* TiV7 (R-3m, no. 166): PBEsol shear modulus G 42 GPa, elastic modulus (E) 118 GPa